[PBEsol on rescaled r2SCAN geometries] tungsten silicide (WSi₂) in I4/mmm, Nᵢ, under 1 bar each of NH3 and H2, if no compound forms (remark: not checked against measurements): log10 of the nitrogen solubility (atoms per host atom) at 100 °C = -48.0, log10 of the nitrogen solubility (atoms per host atom) at 400 °C = -26.1, log10 of the nitrogen solubility (atoms per host atom) at 800 °C = -15.8
[RPBE//r2SCAN+rVV10] adsorbate-free Ir(111), reaction W(CO)6 → W(CO)5* + CO* (dissociative adsorption), 1.02 nm² cell (remark: not checked against measurements; other bonds change too): product energy referenced to the separated reactants = -0.49 eV
[r2SCAN meta-GGA] a-InGaZnO (In:Ga:Zn = 10:1:1), H on metal at interstitial H (charge -1) (remark: such values missed their lab check, which had only other elements; a learned potential made the glass; some sites aren't minima in HSE06; some sites include a lasting rearrangement of the glass; most sites probably have a lower form): arithmetic mean of the ²H C_Q magnitudes at 28 sites = 0.050 MHz, ²H C_Q magnitude (min. of 28 sites) = 0.020 MHz, ²H quadrupole coupling e²qQ/h (C_Q), largest magnitude among 28 sites = 0.095 MHz, 1σ dispersion in the magnitude of C_Q (e²qQ/h) for ²H over 28 sites = 0.017 MHz, magnitude of the ²H quadrupole coupling constant C_Q (e²qQ/h), mean of 5 sites bonded to 1 In = 0.051 MHz, magnitude of the ²H quadrupole coupling constant C_Q (e²qQ/h), mean of 16 sites bonded to 2 In = 0.051 MHz
[r2SCAN with semicore states] amorphous InGaO_x (In/Ga = 2/1), Ga atom (bonded to 5 O at 1.86 to 2.35 Å), defect-free, quenched sample 7 (remark: such values missed their lab check; a learned potential made the glass): ⁷¹Ga QCC (C_Q) = 21.1 MHz
[r2SCAN molecular dynamics] surface-fluorinated bixbyite In₂O₃(111), 3.4 bridging F nm⁻², recoil ejection of F from the surface, kick along the outward normal to the F atom, which has 3 F-In bonds to the surface and lies 0.32 Å below the highest atom, 1.78 nm² cell at 0 K (remark: not checked against measurements; from the kinematics of one elastic head-on hit from behind, so not a sputtering threshold): incident He ion energy Ei at which T_max reaches the recoil threshold = 10.4 eV, incident Ne ion energy Ei at which T_max reaches the recoil threshold = 5.96 eV, incident Ar ion energy Ei at which T_max reaches the recoil threshold = 6.81 eV, incident Kr ion energy Ei at which T_max reaches the recoil threshold = 9.87 eV, incident Xe ion energy Ei at which T_max reaches the recoil threshold = 13.5 eV, lowest primary electron energy able to impart the threshold recoil = 49.2 keV
[HSE06 hybrid DFT] diamond-cubic germanium, Al_{Ge}–Fᵢ, at the measured lattice, charge -2, C3v symmetry, local vibrational mode: the highest of 2, mainly a stretch of Al-F: ω_harm (64-site cell, 1 k-point) = 523 1/cm
[r2SCAN meta-GGA] tantalum trialuminide (TaAl₃) in I4/mmm, D022 structure, under a constant hydrostatic pressure of 8 GPa, in tension along [001], other stresses relaxed, stress and strain counted from the hydrostatic state (remark: past the first instability in r2SCAN): volume change at 32.5% tensile strain = 25.5 %
[HSE06 on r2SCAN geometries] amorphous Ga2O3, O atom (bonded to 3 Ga; 2.52 Å from the defect) at interstitial H (charge -1; as H on metal; nearest metals Ga at 1.6 Å, Ga at 2.3 Å, Ga at 3.0 Å, Ga at 3.1 Å and Ga at 3.2 Å) (remark: such values missed their lab check; a learned potential made the glass; usually not the lowest form at this charge): ¹⁷O quadrupole coupling C_Q (eQV_zz/h) = 6.41 MHz
[r2SCAN+rVV10 + harmonic transition-state theory on rescaled rev-vdW-DF2 geometries and vibrations] inward N diffusion at the tetragonal MoSi₂(110) surface with Mo/Si termination, the most weakly bound atom of an adsorbed layer of 9.3 N atoms/nm² (5 per cell), with the others left on the surface, from its most stable site up to 2.15 Å deep to that 2.15 to 4.3 Å deep (remark: not checked against measurements; the layer reconstructs the surface, and other reconstructions may be lower; a whole plane shifted sideways, so it may depend on the slab's size): common logarithm of the first-order rate constant (s⁻¹) at 200 °C = -29.5, common logarithm of the first-order rate constant (s⁻¹) at 300 °C = -22.0, common logarithm of the first-order rate constant (s⁻¹) at 400 °C = -16.8
[r2SCAN ΔSCF on HSE06+D3(BJ) geometries] 1L MoS₂ covered by amorphous SiO₂, S atom (bonded to 1 F at 1.57 Å and 3 Mo at 2.33 to 2.34 Å; bonded to the added F; 1.8 Å into the monolayer MoS2 from the interface) at an S vacancy with added 2 F (charge +2; 1.2 Å into the monolayer MoS2 from the interface) in a stack (remark: atoms' shifts narrowly missed their lab check; one small model of the interface; a final state kept from drawing electrons into an empty level): change in the same atom's S 2p binding energy on introducing the defect = 3.77 eV
[r2SCAN+rVV10] clean silicon (100) surface with p(2×2) dimer buckling, gain peak (mostly the N-C stretch of CH3 bonded to N; the higher in wavenumber of 2 such) in the infrared difference spectrum (after less before, reacting groups only, field normal to the surface, 20 cm-1 line width) of the step Hf(NEtMe)4 → Hf(NEtMe)3* + NEtMe*, 1.2 nm² cell (remark: not checked against measurements; the product may have lower forms): gain in integrated IR intensity per cell, taken as that of one line of matching height = 11 km/mol
[HSE06 hybrid DFT] cubic zinc monosulfide, Ruᵢ migration, path: the lowest for long-range travel, charge 0 (remark: not checked against measurements): lowest eigenvalue of the saddle-point elastic dipole tensor relative to the orientation-averaged ground state (positive for lattice expansion) = 0.1 eV, middle eigenvalue of ΔP = P_saddle − ⟨P_ground state⟩, with ⟨ ⟩ the average over orientations (positive for lattice expansion) = 4.9 eV, maximum eigenvalue of the elastic dipole difference P_saddle − ⟨Pgs⟩, with ⟨ ⟩ the average over orientations (positive = expansive) = 7.6 eV
[HISS] S_Si associated with H near the interface between SiO₂ and Si(001), model 3, 3.7 Å into the Si from interface 1 (remark: one site in one model; shallow levels aren't counted): defect charge stable across the Si bandgap = 1 e
[transition-state theory on r2SCAN+rVV10] amorphous SiO₂ with 4.1×10¹⁴ OH/cm², reaction O-H* + O-Cu(acac)* → (O)2Cu* + Hacac (later ligand exchange; following O-H* + Cu(acac)2 → O-Cu(acac)* + Hacac; the grafted Cu is bonded to one O and one OH of the surface), 1.45 nm² cell (remark: this method missed its lab check on barriers; may be largely strain; one patch of a glass that a learned potential made; the products lie above the transition state): lg(k/s⁻¹) at 100 °C = 2.3, lg(k/s⁻¹) at 200 °C = 4.4, lg(k/s⁻¹) at 300 °C = 5.7, lg(k/s⁻¹) at 400 °C = 6.6
[rev-vdW-DF2] bond-breaking step that turns adsorbed CNH into adsorbed CN plus hydrogen adatom on Al/Ru-terminated RuAl(110) (remark: this method missed its lab check): activation energy from the adsorbed reactant = 0.61 eV
[HSE06 on r2SCAN geometries] a-InGaZnO (In:Ga:Zn = 3:2:1), O atom (bonded to 2 In and 1 Ga; 2.78 Å from the defect) at an O vacancy holding two H (charge +2; as one H on metal and a hydroxyl; the missing O was bonded to 2 In and 2 Ga; nearest metals Ga at 1.7 Å, In at 2.3 Å, In at 2.4 Å, Ga at 2.6 Å and In at 3.5 Å) (remark: such values missed their lab check; a learned potential made the glass): ¹⁷O quadrupole coupling C_Q (eQV_zz/h) = 6.34 MHz
[binary-encounter-Bethe (BEB) theory on G0W0 levels//ωB97X-D3(BJ)] gaseous CFI3, name: fluorotriiodomethane (remark: this method missed its lab check): σ_max (total electron-impact ionization) = 18.7 Å²
[r2SCAN ΔSCF] TaN(001)/a-Al₂O₃/TaN(001) (+4.8 O/nm²), O atom (bonded to 1 Si at 1.72 Å and 2 Al at 1.84 Å; bonded to the added Si; 3.9 Å into the amorphous Al2O3 from the electrode's outer plane) at Si on Al's site (2.9 Å into the amorphous Al2O3 from the electrode's outer plane) in a stack (remark: atoms' shifts narrowly missed their lab check; one small model of the interface; the stack has a lower, rebuilt form; the shift's zero is unsure by a few tenths of an eV): ΔBE(O 1s) vs. the defect-free a-Al₂O₃ average at 3–5.5 Å from the metal = 1.34 eV
[ωB97M-V without VV10//ωB97X-D3(BJ)] gaseous Mg(EtCp)(OH), name: (ethylcyclopentadienyl)(hydroxo)magnesium (remark: not checked against measurements): average static electronic dipole polarizability = 15.1 Å³
[rev-vdW-DF2 on r2SCAN+rVV10 geometries] amorphous Ta3N5, reaction Ta-N + HBr → Ta-Br + H-N of one molecule with one Ta-N bond, at one 2.12 Å bond picked as typical, with the attacked Ta bonded to 6 N, and the leaving N to 4 Ta at angles of 88°, 99° and 171° to the bond (remark: not checked against measurements; a learned potential made the glass; other bonds change too; the search is unsure in glasses with a metal): E(pre-reaction complex) − E(empty glass) − E(free molecule) = 3.78 eV
[binary-encounter-Bethe (BEB) theory on G0W0 levels//ωB97X-D3(BJ)] gaseous Nb(O)H2, name: dihydridooxoniobium (remark: not checked against measurements): σ_max (total electron-impact ionization) = 7.81 Å², electron energy E_max at peak ionization cross section = 72 eV
[PBEsol ΔSCF on r2SCAN+rVV10 geometries] adsorbate-free Cu(111), Si atom (bonded to 3 H and N, and to 2 Cu of the surface) of intact adsorbed SiH3(NMe2), coverage 1.14 per nm² (remark: its lab check passed, but had no case like this): Si 2p3/2 BE (vs. EF, one-point calibration to experiment) = 100.58 eV
[r2SCAN meta-GGA] iridium(IV) oxide (IrO₂) in P4₂/mnm, Arᵢ, most stable site, Ar next to 6 O and 6 Ir: q_Bader(Ar) = 0.05 e, volume of the Ar atom's Bader basin = 12.3 Å³
[PBEsol on HSE06 geometries] cubic yttrium sesquioxide in Ia-3, Zr_{Y}–Oᵢ, charge 0, spin 1/2, on the Y site with 6 O at a mean 2.28 Å, about C1 symmetry, nucleus: Y with 7 O at 2.23 to 2.52 Å, 2.52 Å from the atom with the most spin (remark: this charge is never the stable one): spin density integrated over the atom's Voronoi cell = 0.006 electrons